Calculated properties

## Ge(111) with a single hydrogen atom chemisorbed on each first-layer germanium atom, etch step (*Ge)GeBr3 + H2O(g) → *GeH + GeBr3(OH)(g) (H2O breaking the last Ge-Ge back bond), simulation box with 1.25 nm² in-plane area
rev-vdW-DF2//r2SCAN+rVV10 results
remark: not checked against measurements
adsorption energy before reaction (negative if bound): -0.25 eV
reaction energy (from the separated reactants to the separated products): 0.90 eV
reaction energy (from the separated reactants to the adsorbed products, before desorption): 0.54 eV
desorption energy of the gaseous product: 0.36 eV

## Si(111) terminated with one F per outermost Si atom, etch step (*Si)SiF3 + Cl(g) → *Si• + SiClF3(g) (Cl• breaking the last Si-Si back bond; once the site has reacted with 2 F2), periodic surface cell, 1.15 nm² in area
HSE06-D3(BJ)//r2SCAN+rVV10 results
remark: not checked against measurements; an adsorbed atom starts beneath the surface; without the halogen atom's spin-orbit coupling
adsorption energy before reaction (negative if bound): -0.07 eV
reaction energy (from the separated reactants to the separated products): -2.82 eV

## hydroxylated α-Al2O3(0001) with 15.3 bridging OH/nm², reaction O-H* + Cu(hfac)2 → O-Cu(hfac)* + Hhfac (first ligand exchange), slab model with a 1.37 nm² lateral cell
rev-vdW-DF2//r2SCAN+rVV10 results
remark: not checked against measurements
adsorption energy before reaction (negative if bound): -1.62 eV
reaction energy (from the separated reactants to the separated products): 0.42 eV
reaction energy (from the separated reactants to the separated products, at the best site found): 0.06 eV
reaction energy (from the separated reactants to the adsorbed products, before desorption): -0.53 eV
desorption energy of the gaseous product: 0.95 eV

## α-quartz SiO2(10-10) with a vicinal silanol density of 7.6 nm⁻², etch step (*O)3Si(OH) + HF(g) → (*O)2SiF(OH) + *OH (HF breaking the Si-O back bond, with a neighbouring group of the surface as the proton's relay), simulation box with 1.31 nm² in-plane area
RPBE//r2SCAN+rVV10 results
remark: not checked against measurements
adsorption energy before reaction (negative if bound): -0.32 eV
reaction energy (from the separated reactants to the product): 0.18 eV
reaction energy (from the separated reactants to the product, at the best site found): -0.11 eV

## (0001) face of β-Si3N4 bearing 6.0 NH2 and 6.0 NH per 100 Å², reaction N-H* + W(NtBu)2(NMe2)2 → N-W(NtBu)(NHtBu)(NMe2)2* (addition across a double bond), simulation box cross-sectional area: 1.50 nm2
RPBE//r2SCAN+rVV10 results
remark: not checked against measurements
adsorption energy before reaction (negative if bound): 0.56 eV
reaction energy (from the separated reactants to the product): 2.84 eV
reaction energy (from the separated reactants to the product, at the best site found): 2.40 eV

## otherwise H-covered Ge(001)-2×1, reaction GeCl4(g) → GeCl3* + Cl* (dissociative adsorption; GeCl3 goes to the Sn atom and Cl to the Ge atom) at neighbouring atoms of two dimers in one row (bare Ge and bare Sn), 2.56 nm² cell
r2SCAN+rVV10 results
remark: not checked against measurements
adsorption energy before reaction (negative if bound): -0.48 eV
reaction energy (from the separated reactants to the product): -2.40 eV

## otherwise clean (10-10)-oriented InN surface, reaction Ga(C2H5)3(g) + NH2* → NH(Ga(C2H5)2)* + C2H6(g) (exchange with a surface group; the two bonds swap partners) at a surface In atom, next to an H-covered N atom, in-plane cell area 1.61 nm²
RPBE//r2SCAN+rVV10 results
remark: not checked against measurements; the surface rearranged as it relaxed
adsorption energy before reaction (negative if bound): -0.28 eV

## clean InAs(001) with the β2(2×4) reconstruction, reaction Al(CH3)3(g) → Al(CH3)2* + CH3* (dissociative adsorption) at the two atoms of one dimer (bare As and bare As), top-layer dimer, 2.96 nm² cell
r2SCAN+rVV10 results
remark: not checked against measurements
adsorption energy before reaction (negative if bound): -1.02 eV
reaction energy (from the separated reactants to the product): -0.12 eV
reaction energy (from the separated reactants to the product, at the best site found): -0.67 eV